Relaxed structures from a DFT study of these cases:
- MoCl5 adsorbed on a full inhibitor layer of trimethoxy(propyl)silane (bound by Si(nPr)(OMe)3 + H* → SiC5H13O2* + CH4O; 2.0 per nm²) on amorphous WO3 with 4.1 OH per nm² (a model of tungsten's native oxide)
- the reaction MoCl5 → MoCl4* + Cl* at a full inhibitor layer of trimethoxy(propyl)silane (bound by Si(nPr)(OMe)3 + H* → SiC5H13O2* + CH4O; 2.0 per nm²) on amorphous WO3 with 4.1 OH per nm² (a model of tungsten's native oxide)
- the reaction O-H* + MoCl5 → O-MoCl4* + HCl at a full inhibitor layer of trimethoxy(propyl)silane (bound by Si(nPr)(OMe)3 + H* → SiC5H13O2* + CH4O; 2.0 per nm²) on amorphous WO3 with 4.1 OH per nm² (a model of tungsten's native oxide)
- the reaction O-[C5H13O2Si]* + MoCl5 → O-MoCl4* + [C5H13O2Si]Cl at a full inhibitor layer of trimethoxy(propyl)silane (bound by Si(nPr)(OMe)3 + H* → SiC5H13O2* + CH4O; 2.0 per nm²) on amorphous WO3 with 4.1 OH per nm² (a model of tungsten's native oxide)
- MoCl5 adsorbed on a full inhibitor layer of trimethoxy(propyl)silane (bound by Si(nPr)(OMe)3 + H* → SiC5H13O2* + CH4O; 2.0 per nm²), less one molecule per cell, on amorphous WO3 with 4.1 OH per nm² (a model of tungsten's native oxide)
- the reaction O-H* + MoCl5 → O-MoCl4* + HCl at a full inhibitor layer of trimethoxy(propyl)silane (bound by Si(nPr)(OMe)3 + H* → SiC5H13O2* + CH4O; 2.0 per nm²), less one molecule per cell, on amorphous WO3 with 4.1 OH per nm² (a model of tungsten's native oxide)
- the reaction O-[C5H13O2Si]* + MoCl5 → O-MoCl4* + [C5H13O2Si]Cl at a full inhibitor layer of trimethoxy(propyl)silane (bound by Si(nPr)(OMe)3 + H* → SiC5H13O2* + CH4O; 2.0 per nm²), less one molecule per cell, on amorphous WO3 with 4.1 OH per nm² (a model of tungsten's native oxide)
- the reaction MoCl5 → MoCl4* + Cl* at a full inhibitor layer of trimethoxy(propyl)silane (bound by Si(nPr)(OMe)3 + H* → SiC5H13O2* + CH4O; 2.0 per nm²), less one molecule per cell, on amorphous WO3 with 4.1 OH per nm² (a model of tungsten's native oxide)

They can include metastable forms and reference structures, such as a clean host or a free molecule. Learned potentials proposed many of the starting structures, and made any amorphous part.

A slab (C15Cl5H42MoO81Si3W24, net moment 1 μB), relaxed in r2SCAN+rVV10 with the first 41 atoms held:
171
Lattice="13 0 0 -6.5 11.2583 0 0 0 32.5" pbc="T T F"
O 9.265 6.312 6
O 4.03 7.802 6.834
O 5.083 1.396 6.901
O 6.802 7.093 6.996
W 8.525 6.497 7.505
O 9.619 2.319 7.848
W 5.19 7.299 7.954
O -4.59 11.031 8.09
O 8.461 4.839 8.161
O -3.351 7.589 8.39
W 5.209 1.922 8.495
O -0.436 8.037 8.541
O 4.078 3.421 8.591
O 6.772 2.964 8.651
O 0 2.267 8.779
O 4.562 5.848 8.786
O 1.914 5.646 9.039
W 8.707 3.062 9.056
O 5.324 8.605 9.173
O 6.236 0.538 9.312
O -2.498 9.727 9.434
O 3.776 1.086 9.534
O 7.17 6.813 9.628
W -1.751 8.041 9.59
W 3.143 4.679 9.686
W -3.952 10.958 9.659
O -5.116 9.355 10.006
O -2.032 6.262 10.066
O 8.383 1.628 10.191
O 9.856 3.882 10.182
O 2.038 3.284 10.321
W 0.402 2.379 10.408
O 1.269 0.734 10.642
W 6.707 8.163 10.662
O -0.513 4.042 10.75
W 7.045 0.512 11.014
O 11.819 1.503 11.228
O 2.555 7.682 11.188
O 1.342 10.29 11.179
O 3.686 5.254 11.291
O -0.996 8.367 11.286
O 5.671 9.83 11.3
W -1.93 4.948 11.44
O 5.259 7.308 11.624
O 5.382 0.174 11.754
O -3.485 10.353 11.768
O 9.234 5.73 11.988
O 7.738 7.895 12.206
W 5.101 11.233 12.198
O -1.008 6.107 12.437
W 3.578 7.039 12.379
O 7.287 1.64 12.541
O 3.22 1.627 12.607
O 3.438 11 12.701
O 0.593 2.668 12.77
O 10.601 3.739 12.778
W 3.882 0.102 12.939
W -0.69 8.196 13.173
W 8.782 6.8 13.346
O -2.713 7.734 13.313
O 1.027 8.79 13.28
O 2.238 6.115 13.517
O 3.615 8.482 13.548
O 6.088 11.224 13.647
O -1.35 9.716 13.726
O 4.56 5.819 13.958
O 7.208 5.936 14.001
O 5.291 0.99 14.223
O 2.601 3.548 14.291
O 6.166 3.528 14.293
W 6.831 1.865 14.369
W 0.758 3.161 14.442
W 2.41 9.803 14.379
O 7.906 0.017 14.463
O 8.701 2.85 14.527
O 9.691 5.455 14.545
O -3.713 10.839 14.51
O -0.746 4.183 14.629
W 10.238 3.707 14.687
O 11.051 1.866 14.781
O -0.526 7.224 14.761
H -0.779 6.29 14.859
O -4.675 8.109 14.949
W 3.057 5.27 14.997
O 3.96 10.553 15.277
W 6.147 5.267 15.366
O 0.534 1.714 15.462
W 11.826 0.468 15.675
W -4.585 9.74 15.663
O 1.892 8.944 15.778
O 1.337 4.569 15.911
O 4.452 4.546 16.022
O 6.769 10.433 16.047
H 2.402 7.537 16.087
O 6.968 1.759 16.212
O 2.828 6.639 16.207
O 5.82 6.892 16.222
H 0.628 5.071 16.381
H -1.181 10.929 16.425
O 10.455 3.846 16.541
O 7.273 4.621 16.472
H -0.274 9.423 16.601
H 4.318 1.992 16.857
O -3.622 9.686 17.069
C -0.671 10.28 17.143
O -0.784 5.67 17.157
O 11.504 0.871 17.297
H 0.477 7.28 17.35
O 4.512 8.865 17.422
H -3.584 6.58 17.623
Si 5.556 7.644 17.659
Si 6.97 1.321 17.806
Si -2.029 4.77 17.804
H -1.198 7.589 17.839
H 2.937 10.103 17.819
O 0.405 10.946 17.804
C -0.388 6.858 17.858
H -1.405 9.945 17.877
C 4.328 1.958 17.951
H 0.065 2.776 17.964
O 7.039 8.28 17.993
H 9.353 1.639 18.083
H 3.826 1.046 18.287
H 3.783 2.828 18.321
C 3.513 9.327 18.319
H 8.678 5.208 18.375
C 9.583 5.825 18.405
O 5.654 2.014 18.467
H 4.038 6.007 18.584
H 2.83 8.517 18.599
C 8.481 1.826 18.721
H 6.211 4.758 18.692
H 6.565 10.144 18.796
H 8.455 2.909 18.884
C -0.129 3.236 18.936
H -0.12 6.625 18.893
O -1.416 3.846 18.985
C 4.943 6.492 18.971
H 0.648 3.976 19.148
C 7.115 9.234 19.056
H -4.836 9.48 19.21
H 3.963 9.747 19.224
C 5.926 5.441 19.497
H -0.1 2.457 19.697
H 6.848 5.937 19.82
C -3.307 6.506 19.778
H -2.39 7.101 19.843
H 4.595 7.112 19.809
H 8.549 0.011 19.885
H -4.131 7.221 19.859
H 10.812 1.042 20.047
H 6.706 8.819 19.984
C 8.654 1.087 20.057
H 4.437 4.118 20.347
Cl 0.112 9.165 20.305
H 7.843 1.362 20.74
C 10.003 1.359 20.71
C 5.348 4.637 20.654
H 10.14 2.425 20.9
H -2.509 4.857 20.946
H 8.73 4.922 20.902
C 9.636 5.533 20.95
Cl 1.69 6.378 20.927
H 6.053 3.881 21.006
H 5.091 5.288 21.494
H 10.097 0.823 21.657
H -3.374 6.068 21.901
Mo 1.322 8.407 21.988
Cl 3.547 8.704 22.063
Cl 1.076 10.36 23.181
Cl 0.332 7.294 23.657

A slab (C15Cl5H42MoO81Si3W24, net moment 1 μB), relaxed in r2SCAN+rVV10 with the first 41 atoms held:
171
Lattice="13 0 0 -6.5 11.2583 0 0 0 32.5" pbc="T T F"
O 9.265 6.312 6
O 4.03 7.802 6.834
O 5.083 1.396 6.901
O 6.802 7.093 6.996
W 8.525 6.497 7.505
O 9.619 2.319 7.848
W 5.19 7.299 7.954
O -4.59 11.031 8.09
O 8.461 4.839 8.161
O -3.351 7.589 8.39
W 5.209 1.922 8.495
O -0.436 8.037 8.541
O 4.078 3.421 8.591
O 6.772 2.964 8.651
O 0 2.267 8.779
O 4.562 5.848 8.786
O 1.914 5.646 9.039
W 8.707 3.062 9.056
O 5.324 8.605 9.173
O 6.236 0.538 9.312
O -2.498 9.727 9.434
O 3.776 1.086 9.534
O 7.17 6.813 9.628
W -1.751 8.041 9.59
W 3.143 4.679 9.686
W -3.952 10.958 9.659
O -5.116 9.355 10.006
O -2.032 6.262 10.066
O 8.383 1.628 10.191
O 9.856 3.882 10.182
O 2.038 3.284 10.321
W 0.402 2.379 10.408
O 1.269 0.734 10.642
W 6.707 8.163 10.662
O -0.513 4.042 10.75
W 7.045 0.512 11.014
O 11.819 1.503 11.228
O 2.555 7.682 11.188
O 1.342 10.29 11.179
O 3.686 5.254 11.291
O -0.996 8.367 11.286
O 5.671 9.829 11.301
W -1.93 4.948 11.44
O 5.261 7.307 11.623
O 5.381 0.176 11.756
O -3.483 10.347 11.767
O 9.238 5.734 11.986
O 7.738 7.901 12.207
W 5.1 11.233 12.197
O -1.006 6.107 12.435
W 3.58 7.039 12.379
O 7.294 1.633 12.546
O 3.212 1.616 12.619
O 3.436 11.002 12.699
O 0.586 2.666 12.771
O 10.598 3.745 12.784
W 3.882 0.092 12.943
W -0.685 8.194 13.173
W 8.784 6.805 13.344
O -2.71 7.737 13.312
O 1.032 8.793 13.28
O 2.234 6.125 13.519
O 3.622 8.485 13.545
O 6.088 11.229 13.645
O -1.344 9.714 13.729
O 4.555 5.808 13.94
O 7.205 5.933 13.978
O 5.293 0.987 14.221
O 6.171 3.521 14.288
O 2.594 3.551 14.275
W 6.834 1.856 14.373
W 0.755 3.164 14.44
W 2.418 9.804 14.375
O 7.909 0.016 14.47
O 8.705 2.851 14.55
O 9.686 5.461 14.544
O -3.715 10.818 14.512
O -0.739 4.201 14.627
W 10.24 3.715 14.694
O 11.059 1.879 14.781
H -0.746 6.272 14.836
O -0.522 7.216 14.758
W 3.054 5.268 14.991
O -4.671 8.099 14.957
W 6.146 5.264 15.342
O 3.965 10.561 15.271
O 0.535 1.719 15.465
W 11.829 0.477 15.675
W -4.588 9.73 15.674
O 1.913 8.94 15.777
O 1.348 4.559 15.917
O 4.453 4.544 16.007
O 6.77 10.442 16.042
H 2.415 7.536 16.082
O 6.95 1.745 16.218
O 2.833 6.634 16.207
O 5.797 6.897 16.177
H 0.643 5.059 16.399
H -1.19 10.882 16.404
O 10.478 3.87 16.544
O 7.273 4.64 16.46
H -0.209 9.417 16.542
H 4.326 2.054 16.721
O -3.62 9.699 17.078
C -0.66 10.232 17.107
O -0.727 5.663 17.198
O 11.495 0.874 17.296
H 0.546 7.262 17.385
O 4.515 8.872 17.419
H -3.506 6.629 17.628
Si 5.561 7.648 17.617
Si 6.899 1.297 17.81
C 4.257 1.955 17.808
Si -1.998 4.781 17.816
H -1.388 9.829 17.809
O 0.365 10.924 17.82
C -0.298 6.829 17.919
O 7.057 8.284 17.905
H 3 10.162 17.875
H 3.725 1.03 18.049
H -1.102 7.564 17.956
H 9.26 1.648 18.102
H 0.016 2.597 18.135
H 3.69 2.805 18.192
H 8.709 5.264 18.343
C 3.519 9.319 18.329
O 5.543 1.967 18.419
C -3.374 5.86 18.402
H 4.137 5.934 18.55
H 2.786 8.532 18.528
C 8.389 1.831 18.744
H 6.428 4.889 18.67
H 6.586 10.119 18.771
H 8.356 2.916 18.896
C 4.999 6.487 18.946
H 0.009 6.567 18.937
C -0.131 3.231 19.012
O -1.42 3.842 19.002
H 0.656 3.99 19.047
C 7.138 9.201 18.997
H -4.811 9.441 19.151
H 3.966 9.646 19.274
C 6.053 5.514 19.485
C -3.278 6.515 19.789
H 4.602 7.089 19.774
H 8.434 0.027 19.935
H -0.064 2.613 19.907
H 6.911 6.083 19.857
H -2.348 7.084 19.89
H -4.083 7.251 19.868
H 6.742 8.757 19.917
H 10.737 1.014 19.988
C 8.581 1.102 20.083
H 4.679 4.017 20.214
Cl -2.331 10.645 20.342
C 5.509 4.618 20.587
C 9.961 1.347 20.682
H 7.803 1.418 20.786
H 10.128 2.41 20.863
H -2.549 4.83 20.95
H 8.695 4.93 20.854
C 9.61 5.523 20.941
H 6.269 3.924 20.953
Cl 2.853 2.196 21.331
H 5.147 5.206 21.435
Cl 0.459 0.13 21.487
H 10.085 0.812 21.627
H -3.419 6.043 21.9
Mo -3.833 11.219 21.866
Cl -4.169 9.018 22.486
Cl 3.375 0.416 23.933

A slab (C15Cl5H42MoO81Si3W24, net moment 1 μB), relaxed in r2SCAN+rVV10 with the first 41 atoms held:
171
Lattice="13 0 0 -6.5 11.2583 0 0 0 32.5" pbc="T T F"
O 9.265 6.312 6
O 4.03 7.802 6.834
O 5.083 1.396 6.901
O 6.802 7.093 6.996
W 8.525 6.497 7.505
O 9.619 2.319 7.848
W 5.19 7.299 7.954
O -4.59 11.031 8.09
O 8.461 4.839 8.161
O -3.351 7.589 8.39
W 5.209 1.922 8.495
O -0.436 8.037 8.541
O 4.078 3.421 8.591
O 6.772 2.964 8.651
O 0 2.267 8.779
O 4.562 5.848 8.786
O 1.914 5.646 9.039
W 8.707 3.062 9.056
O 5.324 8.605 9.173
O 6.236 0.538 9.312
O -2.498 9.727 9.434
O 3.776 1.086 9.534
O 7.17 6.813 9.628
W -1.751 8.041 9.59
W 3.143 4.679 9.686
W -3.952 10.958 9.659
O -5.116 9.355 10.006
O -2.032 6.262 10.066
O 8.383 1.628 10.191
O 9.856 3.882 10.182
O 2.038 3.284 10.321
W 0.402 2.379 10.408
O 1.269 0.734 10.642
W 6.707 8.163 10.662
O -0.513 4.042 10.75
W 7.045 0.512 11.014
O 11.819 1.503 11.228
O 2.555 7.682 11.188
O 1.342 10.29 11.179
O 3.686 5.254 11.291
O -0.996 8.367 11.286
O 5.673 9.828 11.299
W -1.932 4.947 11.437
O 5.257 7.309 11.625
O 5.387 0.164 11.757
O -3.483 10.35 11.765
O 9.23 5.731 11.989
O 7.732 7.895 12.209
W 5.1 11.232 12.195
O -1.01 6.107 12.432
W 3.577 7.039 12.38
O 7.286 1.645 12.541
O 3.225 1.63 12.584
O 3.435 11.002 12.69
O 0.595 2.659 12.758
O 10.596 3.744 12.783
W 3.881 0.106 12.933
W -0.696 8.195 13.176
W 8.78 6.802 13.347
O -2.719 7.738 13.303
O 1.022 8.793 13.277
O 2.24 6.114 13.517
O 3.611 8.483 13.55
O 6.082 11.225 13.647
O -1.356 9.709 13.744
O 4.566 5.819 13.964
O 7.21 5.941 14.016
O 5.287 0.991 14.214
O 2.607 3.549 14.259
O 6.173 3.524 14.307
W 6.83 1.858 14.371
W 0.766 3.157 14.429
W 2.404 9.799 14.38
O 7.905 0.02 14.456
O 9.693 5.464 14.542
O -3.727 10.858 14.496
O 8.708 2.856 14.561
O -0.721 4.207 14.613
W 10.247 3.717 14.69
O 11.065 1.886 14.775
H -0.691 6.232 14.761
O -0.532 7.194 14.751
W 3.061 5.261 14.993
O -4.668 8.122 14.952
O 3.953 10.569 15.272
W 6.152 5.265 15.38
O 0.54 1.713 15.452
W 11.822 0.478 15.672
W -4.592 9.759 15.654
O 1.879 8.947 15.778
O 1.361 4.53 15.913
O 4.454 4.545 16.028
O 6.756 10.439 16.043
H 2.353 7.51 16.096
O 6.938 1.719 16.213
O 2.808 6.627 16.203
O 5.834 6.886 16.244
H 0.641 5.003 16.402
H -0.956 10.617 16.37
O 10.51 3.892 16.536
O 7.28 4.611 16.479
H 4.32 1.872 16.755
H -3.513 6.569 17.113
H -0.194 9.178 17.051
O -3.629 9.732 17.059
O 11.488 0.885 17.291
C -0.585 10.165 17.297
O -0.582 5.474 17.424
O 4.461 8.848 17.384
Si 5.535 7.662 17.662
Si 6.938 1.316 17.816
C 4.271 1.872 17.848
Si -2.059 4.818 17.83
H 2.935 10.133 17.819
O 0.466 10.939 17.879
H 9.263 1.865 17.958
O 6.988 8.352 18.016
H -1.421 10.069 17.992
C -3.339 6.112 18.096
H 0.293 7.209 18.136
H 3.75 0.97 18.182
H 3.709 2.752 18.162
H 8.716 5.621 18.35
C 3.461 9.301 18.284
O 5.567 1.94 18.435
C 0.2 6.159 18.418
H 1.195 5.71 18.455
H 2.734 8.508 18.495
H 0.023 3.137 18.594
H 6.045 4.715 18.616
H 3.959 6.12 18.622
C 8.434 1.962 18.668
H 8.302 3.04 18.82
H 6.317 10.179 18.769
H -2.052 7.671 18.887
C 4.914 6.526 18.983
H -3.754 7.994 19.012
C 6.993 9.36 19.032
C -3.014 7.204 19.125
H -4.994 9.75 19.111
O -1.846 3.907 19.155
H 3.9 9.638 19.228
C -0.707 3.087 19.409
H -0.255 6.084 19.409
H -1.028 2.052 19.514
C 5.821 5.385 19.45
H 8.871 0.196 19.832
H 6.783 5.794 19.782
H 4.648 7.157 19.843
C 8.806 1.277 19.99
H 6.698 8.939 19.999
H 9.808 1.604 20.285
H -0.234 3.423 20.334
H 4.224 4.175 20.268
Cl 0.197 9.439 20.483
C 5.19 4.581 20.58
C -3.017 6.707 20.564
H -2.259 5.941 20.74
H 9.017 6.26 20.815
H 6.807 1.302 20.852
H 5.819 3.74 20.872
C 7.832 1.575 21.121
H -2.838 7.526 21.264
H 7.833 2.642 21.356
H 5.018 5.207 21.459
Cl 2.214 6.553 21.477
H 8.103 1.033 22.03
Cl 3.321 9.404 22.019
Mo 1.218 8.485 22.152
Cl -0.399 7.127 23.032
Cl 1.002 9.695 24.057

A slab (C15H42O81Si3W24), relaxed in r2SCAN+rVV10 with the first 41 atoms held:
165
Lattice="13 0 0 -6.5 11.2583 0 0 0 30" pbc="T T F"
O 9.265 6.312 6
O 4.03 7.802 6.834
O 5.083 1.396 6.901
O 6.802 7.093 6.995
W 8.525 6.497 7.505
O 9.619 2.319 7.848
W 5.19 7.299 7.954
O -4.59 11.031 8.09
O 8.461 4.839 8.161
O -3.351 7.589 8.39
W 5.209 1.922 8.495
O -0.436 8.037 8.541
O 4.078 3.421 8.591
O 6.772 2.964 8.651
O 0 2.267 8.779
O 4.562 5.848 8.786
O 1.914 5.646 9.039
W 8.707 3.062 9.056
O 5.324 8.605 9.173
O 6.236 0.538 9.312
O -2.498 9.727 9.434
O 3.776 1.086 9.534
O 7.17 6.813 9.628
W -1.751 8.041 9.59
W 3.143 4.679 9.686
W -3.952 10.958 9.659
O -5.116 9.355 10.006
O -2.032 6.262 10.066
O 8.383 1.628 10.191
O 9.856 3.882 10.182
O 2.038 3.284 10.321
W 0.402 2.379 10.408
O 1.269 0.734 10.642
W 6.707 8.163 10.662
O -0.513 4.042 10.75
W 7.045 0.512 11.014
O 11.819 1.503 11.228
O 2.555 7.682 11.188
O 1.342 10.29 11.179
O 3.686 5.254 11.291
O -0.996 8.367 11.286
O 5.671 9.83 11.3
W -1.931 4.948 11.439
O 5.259 7.308 11.623
O 5.382 0.173 11.754
O -3.486 10.353 11.768
O 9.234 5.73 11.988
O 7.738 7.894 12.205
W 5.101 11.233 12.198
O -1.008 6.106 12.436
W 3.578 7.039 12.379
O 7.288 1.639 12.541
O 3.221 1.63 12.601
O 3.438 10.999 12.701
O 0.592 2.665 12.769
O 10.6 3.74 12.78
W 3.882 0.105 12.937
W -0.691 8.196 13.174
W 8.782 6.8 13.346
O -2.713 7.733 13.312
O 1.028 8.792 13.279
O 2.238 6.116 13.517
O 3.616 8.483 13.547
O 6.09 11.223 13.646
O -1.35 9.716 13.727
O 4.56 5.817 13.958
O 7.206 5.94 14.003
O 5.29 0.991 14.22
O 2.599 3.549 14.284
O 6.167 3.528 14.294
W 6.83 1.863 14.371
W 0.758 3.161 14.44
W 2.408 9.803 14.375
O 7.907 0.018 14.461
O 8.703 2.851 14.534
O 9.689 5.456 14.544
O -3.714 10.846 14.509
O -0.741 4.19 14.626
W 10.24 3.708 14.687
O 11.055 1.87 14.778
H -0.761 6.281 14.845
O -0.525 7.22 14.76
O -4.677 8.113 14.944
W 3.056 5.269 14.996
O 3.96 10.555 15.276
W 6.146 5.267 15.366
O 0.535 1.715 15.462
W 11.825 0.468 15.673
W -4.586 9.744 15.658
O 1.896 8.943 15.776
O 1.341 4.563 15.915
O 4.45 4.544 16.021
O 6.766 10.431 16.048
H 2.403 7.538 16.08
O 6.963 1.751 16.211
O 2.826 6.639 16.206
O 5.812 6.888 16.227
H 0.634 5.065 16.388
O 10.469 3.855 16.54
O 7.273 4.621 16.471
H -1.206 10.883 16.465
H -0.276 9.391 16.635
H 4.314 1.974 16.826
O -3.628 9.687 17.066
O -0.762 5.666 17.191
C -0.673 10.248 17.179
O 11.5 0.872 17.295
H 0.508 7.265 17.39
O 4.511 8.869 17.44
H -3.539 6.613 17.645
Si 5.548 7.641 17.664
Si 6.956 1.304 17.805
Si -2.022 4.771 17.811
O 0.408 10.934 17.81
C 4.313 1.932 17.921
H 0.056 2.802 17.933
C -0.328 6.821 17.926
H -1.383 9.91 17.934
H 2.99 10.162 17.869
H -1.134 7.554 17.983
O 7.034 8.266 18.002
H 9.334 1.597 18.087
H 3.816 1.014 18.245
H 3.755 2.795 18.289
H 8.675 5.23 18.323
C 3.495 9.314 18.328
C 9.589 5.828 18.404
O 5.632 2 18.451
H 2.752 8.529 18.502
H 4.037 5.984 18.571
C 8.465 1.821 18.717
H 6.237 4.777 18.672
H 8.461 2.909 18.844
H 6.561 10.128 18.811
C -0.157 3.19 18.932
H -0.009 6.543 18.935
O -1.428 3.834 18.995
C 4.933 6.478 18.971
C 7.12 9.22 19.063
H 0.633 3.889 19.221
H -4.83 9.472 19.2
H 3.918 9.63 19.287
C 5.931 5.438 19.488
H -0.172 2.353 19.629
H 6.838 5.948 19.826
C -3.335 6.458 19.804
H 4.576 7.09 19.811
H -2.41 7.031 19.923
H -4.147 7.187 19.883
H 8.434 0.046 19.952
H 10.769 0.935 20.011
H 6.728 8.804 19.998
C 8.619 1.117 20.075
H 4.474 4.055 20.297
C 5.366 4.596 20.623
C 10 1.325 20.683
H 7.847 1.479 20.762
H 10.21 2.386 20.829
H 8.637 4.846 20.828
H -2.608 4.757 20.94
C 9.546 5.444 20.935
H 6.089 3.852 20.964
H 5.088 5.22 21.476
H 10.092 0.818 21.646
H 9.503 5.943 21.905

A slab (C15H42O81Si3W24), relaxed in r2SCAN+rVV10 with the first 41 atoms held:
165
Lattice="13 0 0 -6.5 11.2583 0 0 0 30" pbc="T T F"
O 9.265 6.312 6
O 4.03 7.802 6.834
O 5.083 1.396 6.901
O 6.802 7.093 6.995
W 8.525 6.497 7.505
O 9.619 2.319 7.848
W 5.19 7.299 7.954
O -4.59 11.031 8.09
O 8.461 4.839 8.161
O -3.351 7.589 8.39
W 5.209 1.922 8.495
O -0.436 8.037 8.541
O 4.078 3.421 8.591
O 6.772 2.964 8.651
O 0 2.267 8.779
O 4.562 5.848 8.786
O 1.914 5.646 9.039
W 8.707 3.062 9.056
O 5.324 8.605 9.173
O 6.236 0.538 9.312
O -2.498 9.727 9.434
O 3.776 1.086 9.534
O 7.17 6.813 9.628
W -1.751 8.041 9.59
W 3.143 4.679 9.686
W -3.952 10.958 9.659
O -5.116 9.355 10.006
O -2.032 6.262 10.066
O 8.383 1.628 10.191
O 9.856 3.882 10.182
O 2.038 3.284 10.321
W 0.402 2.379 10.408
O 1.269 0.734 10.642
W 6.707 8.163 10.662
O -0.513 4.042 10.75
W 7.045 0.512 11.014
O 11.819 1.503 11.228
O 2.555 7.682 11.188
O 1.342 10.29 11.179
O 3.686 5.254 11.291
O -0.996 8.367 11.286
O 5.68 9.83 11.317
W -1.933 4.943 11.45
O 5.267 7.3 11.62
O 5.377 0.178 11.756
O -3.483 10.352 11.751
O 9.247 5.744 11.986
O 7.747 7.91 12.208
W 5.107 11.237 12.21
O -0.995 6.105 12.43
W 3.581 7.036 12.374
O 7.279 1.623 12.554
O 3.203 1.613 12.657
O 3.443 10.997 12.71
O 10.608 3.75 12.797
W 3.874 0.081 12.947
O 0.582 2.774 12.859
W -0.67 8.189 13.163
W 8.785 6.814 13.343
O -2.692 7.719 13.33
O 1.04 8.788 13.278
O 2.273 6.102 13.513
O 3.63 8.477 13.545
O -1.344 9.702 13.728
O 6.091 11.252 13.658
O 4.593 5.799 13.942
O 7.215 5.898 13.943
O 5.287 0.953 14.237
O 6.16 3.488 14.332
W 6.831 1.818 14.387
W 2.434 9.793 14.386
O 7.918 0.004 14.469
O 8.67 2.831 14.516
W 0.728 3.239 14.532
O 2.603 3.538 14.469
O -3.769 10.774 14.469
O 9.662 5.451 14.554
W 10.193 3.707 14.715
O -0.826 4.205 14.737
O -0.479 7.175 14.727
O 11.021 1.863 14.782
H -0.795 6.255 14.77
W 3.116 5.298 15.018
O -4.668 8.086 14.957
W 6.192 5.242 15.337
O 3.98 10.532 15.286
O 0.494 1.771 15.507
W 11.81 0.494 15.695
W -4.597 9.72 15.692
O 1.282 4.825 15.809
O 1.915 8.922 15.774
O 4.504 4.572 16.055
O 5.889 6.915 16.135
H 2.453 7.536 16.13
O 6.79 10.512 16.062
O 6.968 1.689 16.236
H 0.637 5.417 16.231
O 2.972 6.685 16.223
H -0.758 10.019 16.288
O 7.344 4.659 16.453
H -2.007 7.667 16.451
H 4.34 1.805 16.61
O 10.315 3.782 16.583
H -3.265 6.535 16.979
O -3.522 9.779 17.016
O -1.269 5.922 17.24
C -2.278 6.945 17.217
O 11.432 0.885 17.309
C -0.455 9.84 17.326
H -0.047 8.832 17.394
O 4.682 8.87 17.519
Si 5.769 7.673 17.577
C 4.204 1.697 17.69
O 7.265 8.392 17.713
O 0.555 10.753 17.736
Si 6.883 1.111 17.781
O -0.306 3.61 17.782
Si -1.704 4.424 17.751
H 3.602 0.807 17.885
H 2.994 9.936 17.947
H -1.333 9.926 17.967
H 3.679 2.581 18.056
H -2.321 7.452 18.184
H 0.757 1.945 18.293
H 9.194 1.546 18.379
O 5.448 1.599 18.375
C 3.596 9.146 18.393
H 2.963 8.265 18.53
H 7.224 5.272 18.637
H 4.725 5.744 18.574
H 7.025 10.209 18.7
C 0.25 2.779 18.783
C 8.23 1.715 18.876
C 7.414 9.205 18.889
H 8.128 2.797 19.002
C 5.455 6.47 18.956
H -4.529 9.257 19.134
H 9.448 4.988 19.201
H -0.516 2.372 19.447
H 0.979 3.345 19.37
C -2.577 4.518 19.373
H 3.962 9.484 19.368
C 6.697 5.732 19.477
H 10.202 3.512 19.737
H 6.869 8.767 19.731
H 4.95 6.981 19.785
H 7.394 6.456 19.913
H -1.489 6.277 20.025
H 5.742 3.875 20.057
H 1.734 11.171 20.056
C 8.198 0.992 20.232
C -1.793 5.307 20.431
C 6.356 4.66 20.505
H 7.239 1.185 20.725
H 10.305 1.223 20.684
H -0.863 4.781 20.668
H 7.26 4.188 20.9
C 9.335 1.387 21.165
H 5.806 5.084 21.349
H 9.273 2.441 21.442
H 9.479 6.065 21.494
C -2.597 5.521 21.707
H 9.315 0.802 22.087
H 10.125 4.567 22.16
H -2.033 6.093 22.447
